First-principles data

Crystal, Symmetry, System, Functional, Remark, Result
the gas-phase dissociative electron attachment e⁻ + PHCl → PCl⁻ + H, -, -, B2GP-PLYP-D3(BJ)//ωB97X-D3(BJ), not checked against measurements, 0 K thermochemical threshold energy 1.88 eV
rutile TiO2 supercell (16 formula units) with 1 La and 1 Ta substituting for Ti atoms, -, "lowest-energy arrangement identified, zero stress, space group P1, ideal rutile cell setting with a ≤ b", PBEsol on r2SCAN+rVV10 geometries, not checked against measurements; the rutile cell is partly reconstructed; the rutile cell can't hold a distortion that may lower it, a-axis Born effective charge averaged over the Ti atoms 5.82 e; ⟨Z*bb⟩ of Ti 5.92 e; mean Z*cc(Ti) 7.09 e; a-axis Born effective charge averaged over the Ta atoms 6.95 e; ⟨Z*bb⟩ of Ta 6.96 e; mean Z*cc(Ta) 8.86 e
the gas-phase dissociative electron attachment e⁻ + OsI3 → OsI2⁻ + I, -, -, r2SCAN-D4//ωB97X-D3(BJ), not checked against measurements, 0 K thermochemical threshold energy -0.36 eV
amorphous As2Se3, -, "reaction As-As + H2O → As-OH + H-As of one molecule with one As-As bond, at one 2.52 Å bond picked for a low transition state, with the attacked As bonded to 2 Se and 1 As, and the leaving As to 2 Se and 1 As at angles of 86° and 96° to the bond", r2SCAN on r2SCAN+rVV10 geometries, "barely checked against measurements; a learned potential made the glass; other bonds change too; probably about 0.2 eV too low, to judge by coupled cluster on molecules; the highest of 2 saddles", activation energy relative to the molecule's lowest-energy state next to the bond 0.72 eV
indium gallium zinc oxide (InGaZnO4), P2/m, "point defect P_{O}, Ga and Zn ordered in rows, charge +2, spin 1/2, on the O site with 2 Ga and 2 Zn at a mean 2.03 Å, about C1 symmetry, nucleus: O with 2 Ga at 1.94 to 1.96 Å and 2 Zn at 1.99 to 2.07 Å, 3.26 Å from the atom with the most spin", r2SCAN on HSE06 geometries, this charge is never the stable one; in a test radical the isotropic part was over 25% off the all-electron value, ¹⁷O isotropic hyperfine coupling constant -23.9 MHz; ¹⁷O anisotropic HFCC A_aniso (A∥ = A_iso + 2A_aniso) -8.45 MHz
Co(PF2)(PF3)2* fragmentation step giving Co(PF3)2* + PF2* on a CoAl(110) slab with an Al/Co mixed termination, -, -, RPBE//rev-vdW-DF2, this method puts whole depositions too far uphill; the program warned about an electronic state, ΔE_rxn (species adsorbed separately) -0.12 eV
Sc-doped polar orthorhombic ZrO2 (Pca2₁) with Sc on 6.25% of cation sites and charge-compensating vacancies on 1.56% of O sites, -, "(001) epitaxial film, +2% biaxial strain, alloy modeled by one Zr30Sc2O63 SQS", r2SCAN+rVV10, -, "cell volume normalised by the number of cation sites 34.86 Å^3; average polar anion displacement relative to the fluorite structure 0.249 Å; σ∥ (mean in-plane stress, tensile positive) 7.8 GPa"
intermediate in the aqueous oxidation of the Si-H bond of Si(SiH3)(NH2)(OH)-H (a cluster model of silicon with nitrogen) by peracetic acid, -, "3 further explicit waters, etchant at 1 mol/L, multistep oxidation; at this point: adduct", B3LYP-D4/C-PCM, -, length of the Si–H bond to the leaving group 1.485 Å
V3Al, Pm-3n, -, RPBE//rev-vdW-DF2, has imaginary modes, ΔfH at T = 298 K within the harmonic approximation -0.137 eV atom⁻¹
α-cristobalite SiO2(101) with 4.9 Q³ silanols/nm², -, "C atom (in C7H12HfNS; bonded to H, 2 C and Hf; one of 5 alike) of the adsorbed product of the step O-Hf(C5H5)(NMe2)2* + H2S → O-Hf(C5H5)(NMe2)(SH)* + HNMe2 (earlier: HfCp(NMe2)3 binds at O-H and loses NMe2 as HNMe2), 0.61 nm⁻² coverage", HSE06 ΔSCF on r2SCAN+rVV10 geometries, not checked against measurements; the product may have lower forms, "C 1s binding energy shift relative to C bonded to H, 2 C and Hf in gas-phase HfCp(NMe2)3 0.47 eV"
gas-phase negative ion formation via e⁻ + MoOCl(NH2) → MoCl(NH2)⁻ + O, -, -, ωB97M-V//ωB97X-D3(BJ), not checked against measurements; a ground state's spin is unsure, 0 K thermochemical threshold energy 5.29 eV
tetragonal (P42/nmc) Hf0.5Zr0.5O2 with Mn on 3.12% of the cation sites and compensating vacancies on 1.56% of the O sites, -, "stress-free, one quasi-random Zr16Hf15MnO63 cell", r2SCAN+rVV10, not checked against measurements, theoretical band gap Eg (counting any defect levels) 2.7 eV
wurtzite ZnO, P63mc, "N on O's site next to N on O's site, charge +2, C1 symmetry, local vibrational mode: the only one, mainly a stretch of N-N", HSE06 at r2SCAN's lattice, "its lab check passed, but had no case like this; the structure may be metastable in r2SCAN; the structure changed as it relaxed", ν_harm 2422 1/cm
SiHCl2 on the Si-terminated tetragonal MoSi2(112) surface at an initial Mo coverage of 19.4 atoms/nm², -, surface cell area 1.24 nm², rev-vdW-DF2, a pose with a barely broken bond is lower; an adsorbed state may be short-lived, minimum bond length from adsorbed-species chlorine to surface molybdenum 2.54 Å; minimum bond length from adsorbed-species silicon to surface molybdenum 2.42 Å; minimum bond length from adsorbed-species hydrogen to surface molybdenum 1.95 Å; longest chlorine-silicon bond length in the adsorbate 2.29 Å; Si–H bond length in the adsorbate 1.62 Å
gas-phase reaction InH3(NHMe2) → InH3 + HNMe2, -, -, r2SCAN-D4//PBE0-D3(BJ), this method missed its lab check, DH_298 (bond dissociation enthalpy) 91.3 kJ/mol
clean Ge(100)-p(2×2) with buckled dimers, -, "C atom (bonded to 3 H and C) of intact adsorbed EtSH, 0.78 nm⁻² coverage", r2SCAN ΔSCF on r2SCAN+rVV10 geometries, not checked against measurements, C 1s BE shift referenced to C with 3 H and one C as bonded neighbours in ethanethiol vapour -0.65 eV; initial-state part of the C 1s shift (relative to C bonded to 3 H and C in gaseous EtSH) 1.01 eV; final-state (screening) part of the C 1s shift (relative to C bonded to 3 H and C in gaseous EtSH) -1.66 eV
adsorbed CH3CH2CH2C on the Si termination of C49-TiSi2(021) (indexed with a < c < b), -, -, RPBE//rev-vdW-DF2, the same calculation in rev-vdW-DF2 missed its lab check, "formation energy (reference species: CH4(g), H2(g)) 3.65 eV"
"WF6/OH:4H-SiC(0001), with each top-layer Si bonded to a single OH", -, "not dissociated, surface concentration 1.02E14 cm-2", r2SCAN+rVV10, an idealized termination, shortest adsorbate-surface F(ads)···H(surf) contact (non-bonded) 2.22 Å; maximum change in W–F bond length upon adsorption 0.003 Å
RuH2(PF3)3(ads) → RuH(PF3)3(ads) + H(ads) on the Ru(0001) surface, -, -, rev-vdW-DF2, this method missed its lab check, activation energy from the adsorbed reactant 0.13 eV
H-terminated Si0.5Ge0.5(100)-(2×1) (one H per dimer atom), -, "reaction Ge-H* + AsH3 → Ge-AsH2* + H2, 1.22 nm² supercell", optB88-vdW//r2SCAN+rVV10, not checked against measurements; one random arrangement of the alloy, energy of the adsorbed products relative to the separated reactants -0.67 eV; net reaction energy with reactants and products at infinite separation -0.61 eV; desorption energy E_des of the gas-phase product 0.05 eV
vanadium(IV) fluoride (VF4), P2_1/c, -, r2SCAN+rVV10//rev-vdW-DF2, has imaginary modes; open d shells are described poorly without a U; on a k-mesh that can miss the band edges, theoretical band gap Eg 1.6 eV
the gas-phase reaction [Ge(NEt2)2]2 → 2 Ge(NEt2)2, -, -, ωB97M(2)//PBE0-D3(BJ), not checked against measurements, enthalpy of dissociation at 298 K 72.3 kJ/mol
LiNbO3, R3c, "LiNbO3-type structure, in tension along [2-1-13], other stresses relaxed", HSE06 on r2SCAN geometries, the same calculation in r2SCAN missed its lab check, "ideal strength in tension, estimated at the strain where the r2SCAN stress peaks 8.73 GPa"
amorphous InGaZnO_x (In/Ga/Zn molar ratio 1/3/6), -, "In atom (bonded to 5 O at 2.07 to 2.22 Å), quenched sample no. 3, free of defects", HSE06 on r2SCAN geometries, "such values missed their lab check, which had only other elements; a learned potential made the glass", QCC C_Q for In-115 275 MHz
OH on Ir(111), -, surface cell area 1.03 nm², r2SCAN+rVV10//rev-vdW-DF2, lies above a mixture of thinner and denser layers in rev-vdW-DF2, "average formation energy per adsorbate at a coverage of 5.8 nm⁻², relative to gas-phase H2O and H2 -0.13 eV; average formation energy per adsorbate at a coverage of 7.8 nm⁻², relative to gas-phase H2O and H2 -0.10 eV; average formation energy per adsorbate at a coverage of 11.6 nm⁻², relative to gas-phase H2O and H2 -0.13 eV; average formation energy per adsorbate at a coverage of 13.6 nm⁻², relative to gas-phase H2O and H2 -0.12 eV"
clean Cu(111), -, "reaction [C6H8]H* + RuO4 → [C6H8]ORuO2(OH)* at a full inhibitor layer of 1-hexyne (bound by BuCCH → C6H9* + ½ H2; 6.1 per nm²), 1.48 nm² supercell", r2SCAN+rVV10, not checked against measurements; an unconfirmed saddle, transition-state energy relative to the separated reactants 0.23 eV
bare TiN(100) surface, -, "hexafluoroacetylacetone (enol) adsorbed, 1.16 nm² supercell", r2SCAN+rVV10, -, "adsorption-induced change in cell dipole moment, positive with the positive end outward -0.86 e Å; Δφ on adsorption 1.30 eV; ΔE_ZPE of adsorption -0.02 eV; adsorption entropy from harmonic vibrational frequencies at 250 °C and 1 bar -217 J/(mol K)"
o-Hf0.5Zr0.5O2(100) on a-SiO2, -, "O atom (bonded to 1 Si at 1.69 Å, 1 Zr at 2.17 Å and 1 Hf at 2.24 Å; 3.7 Å from the defect's centre; 1.2 Å into the orthorhombic Hf0.5Zr0.5O2 from the interface) at an O vacancy (charge +2; 2.1 Å into the amorphous SiO2 from the interface) in a stack", PBEsol ΔSCF on HSE06 geometries, atoms' shifts narrowly missed their lab check; one small model of the interface; the alloy is an ordered stand-in; includes a wider rearrangement of the stack, "core-level O 1s binding-energy shift (relative to the mean line inside the orthorhombic Hf0.5Zr0.5O2 without the defect) 1.09 eV; initial-state part of the O 1s shift (relative to the mean line inside the orthorhombic Hf0.5Zr0.5O2 without the defect) 0.58 eV; core-hole screening contribution to the O 1s BE shift, referenced to the average over interior sites of defect-free o-Hf0.5Zr0.5O2 0.51 eV"
dissociative electron capture by La(OH)3 in the gas phase giving La(OH)2 + OH⁻, -, -, ωB97M-V//ωB97X-D3(BJ), not checked against measurements, 0 K thermochemical threshold energy 3.56 eV
one tin atom on a free-standing graphene sheet with a 21.8° tilt boundary of 5- and 7-membered carbon rings, -, at the energy maximum along the penetration reaction coordinate, r2SCAN+rVV10, -, out-of-plane distance from the center plane of the sheet 0.02 Å; net Bader charge of Sn 1.62 e; closest Sn–C distance 1.95 Å; deformation energy of the sheet 12.11 eV
niobium(IV) carbide (NbC), Fm-3m, "vacancy-assisted aluminum migration, on the Nb sublattice, in a pair with one Nb vacancy", PBEsol on r2SCAN geometries, the same calculation in r2SCAN missed its lab check; the ideal crystal is unstable in this method, activation energy for diffusion with a frozen-in vacancy concentration 4.95 eV
bare NiAl(110), -, "Si atom (bonded to 2 N and 2 C) of intact adsorbed SiMe2(NMe2)2, coverage 1.08 per nm²", r2SCAN ΔSCF on r2SCAN+rVV10 geometries, not checked against measurements; the hole is probably overscreened in this small cell, "core-level Si 2p3/2 binding-energy shift (relative to Si bonded to 2 N and 2 C in gaseous SiMe2(NMe2)2, after adding the adsorbate-free surface's work function) 1.14 eV; final-state (screening) part of the Si 2p3/2 shift (relative to Si bonded to 2 N and 2 C in gaseous SiMe2(NMe2)2, after adding the adsorbate-free surface's work function) -1.67 eV"